Calculated properties

HfTiV2N4 (P2/m) by MACE-MPA-0 (machine-learned potential) => lowest optical phonon at the zone centre (negative if imaginary) -78.03 cm⁻¹
hexagonal yttrium orthoaluminate (P63/mmc), uniaxially strained by -1.6% along [1-100] by HSE06@PBE => theoretical band gap 5.45 eV
CuAgPt2 (Fm-3m) by PET-OMat-S (machine-learned potential) => formation energy 0.09 eV per atom
Zn3CdO4 (Amm2) by DFT (PBEsol) (remark: doubtful: the gap is so narrow that the bands may be inverted) => mean electron effective mass 0.09 electron masses
CuScF4 (R-3m) by DFT (PBE) => lattice constant a 3.738 Å, lattice constant c 18.27 Å, density 4.159 g/cm³, mean distance to the nearest neighbour 2.151 Å
Zr3HfN4 (P4/mmm) by DFT (PBE) => volume 12.0 Å³ per atom
SnTiPb2O6 (I4mm), -1% (001) biaxial strain by DFT (PBEsol) => lattice constant a 5.597 Å, lattice constant c 8.185 Å, density 8.768 g/cm³, mean distance to the nearest neighbour 2.063 Å, shortest distance from O to its first shell of neighbours 1.866 Å, longest distance from O to its first shell of neighbours 2.116 Å
SnPb3 (P-4m2) by DFT (r2SCAN) => volume 40.3 Å³ per atom
Nb4AsP3 (C2) by PET-OMAD-S (machine-learned potential) => bulk modulus 173 GPa
tungsten disulphide (P63/mmc), +4.5% [1-100] uniaxial strain, lateral dimensions fixed by hybrid DFT (HSE06) => theoretical smallest direct gap 2.000 eV [experimental value: unstrained WS2 (P63/mmc): smallest direct gap = 2.0 eV (300 K, A exciton transition energy, exciton binding not added)]
Ba2LaSbO6 (R-3), +2% biaxial strain in the (0001) plane by PBE0@PBE => theoretical smallest direct gap 6.170 eV
Cd2PdLi (Fm-3m), P = 5 GPa by DFT (PBEsol) => density of states within about 0.2 eV of the Fermi level 0.309 states/eV per atom, mean Fermi velocity 11.16 10⁵ m/s, shear modulus (Hill average) 30.10 GPa, Young's modulus (Hill average) 82.93 GPa, elastic constant C11 123.3 GPa, elastic constant C12 107.5 GPa
Y6ScInN8 (P2/m), +0.5% biaxial strain in the (001) plane by DFT (PBE) => mean electron effective mass 0.24 electron masses
BiSbSeTe2 (Cm), uniaxially strained by -1.6% along [100] by r²SCAN+D3(BJ) => volume 31.8 Å³ per atom
In2NP (Pmc21), uniaxially strained by +2% along [100] by SevenNet-l3i5+D3(BJ) (machine-learned potential) => lowest optical phonon at the zone centre (negative if imaginary) 58.86 cm⁻¹
TaSi5C6 (P3m1) by DFT (PBEsol) => density of states within about 0.4 eV of the Fermi level 0.154 states/eV per atom